First-principles data

* F8 Ni1 Rh2 [#14]: PBE+U V/N 12.5 Å^3/atom
* Mg1 O4 Sc2 [#139], at the lattice parameters of MgY2O4: GGA-PBEsol electron band mass 0.85 m0
* Pb6 Se3 Sn2 Te5 [#38], (001) plane strained biaxially by +0.5%: GFN1-xTB (tight binding) V/N 27.6 Å^3/atom
* BaTl2 [P63/mmc], +1% biaxial strain in the (0001) plane: GGA-PBEsol strain energy per atom 1.448 meV atom⁻¹, ⟨σ∥⟩ (tension positive) 0.813 GPa
* Ba1 C2 O6 Zn1 [#166]: WC (remark: doubtful: it includes the strain energy of another functional's geometry) formation enthalpy -1.87 eV atom⁻¹
* 1T-HfSe2 [#164]: PBE+D3(BJ) single-crystal elastic constant C33 46.44 GPa, single-crystal elastic constant C44 14.38 GPa, Hill-averaged Poisson ratio 0.204
* Ga2Al5As7 [C2]: GGA-PBEsol calculated band-gap energy 1.36 eV
* Fe1 La2 O6 Ti1 [#123]: LDA formation enthalpy -3.27 eV atom⁻¹